DFT results

SnPb₄Te₅ (#166) ((0001) in-plane biaxial strain of -3%) was studied in GFN1-xTB (tight binding), where its V/N equals 29 Å3/atom.
Within optB88-vdW, Pt₂LaCaAs₂ (#164) is found to have a V/N of 23 Å3/atom.
LuSeF (#129) was studied in r2SCAN, where its V/N equals 17 Å3/atom.
Al₈NiNb₂ (#123) was studied in HSEsol, where its V/N equals 15 Å3/atom.
Within r2SCAN, ZnNiY₂Si₂ (#25) (at a pressure of 5 GPa) is found to have a V/N of 18 Å3/atom.
MgO4 (P2/m) was studied in LDA, where its V/N equals 11 Å3/atom.
ordered YSc₀.₅Al₀.₅N₂ (#47) was studied in PBEsol, where its V/N equals 12 Å3/atom.
Within r2SCAN, HfTiSe4 (P21) is found to have a V/N of 22 Å3/atom.
SnInAgMg (#156) was studied in HSE06, where its V/N equals 25 Å3/atom.
Within HSE06, ordered Si₀.₅Ge₂.₅Sb₄ (#9) is found to have a V/N of 31 Å3/atom.
CoTiTa (#46) was studied in EAM (force field), where its V/N equals 16 Å3/atom.
Within r2SCAN, OsAgCsO₄ (#82) is found to have a V/N of 23 Å3/atom.
Within r2SCAN+D3(BJ), NbTe₂Br₂ (#2) ((001) in-plane biaxial strain of +4.5%) is found to have a V/N of 31 Å3/atom.
Within LC-ωPBE, Y2C3N6 (C2/m) (+1.2% biaxial strain in the (001) plane) is found to have a V/N of 13 Å3/atom.
YZrCo3Al (R3m) was studied in PBEsol, where its V/N equals 15 Å3/atom.
ordered Mg₀.₅Zn₀.₅S (#122) was studied in r2SCAN, where its V/N equals 21 Å3/atom.